compound; system; method; remark; ns(defect) − ns(no defect) within the same atom's sphere
non-crystalline In-Zn oxide of metal composition In:Zn = 2:1; "In atom (with a share of the trapped electrons; neighbours O at 2.12, 2.15, 2.18 and 2.22 Å; nearest metal In at 2.78 Å; 1.96 Å from the defect) at an O vacancy (charge 0; the missing O was bonded to 3 In; nearest metals In at 1.9 Å, In at 2.0 Å, In at 2.5 Å, Zn at 3.0 Å and Zn at 3.1 Å)"; r²SCAN; a learned potential made the glass; 0.10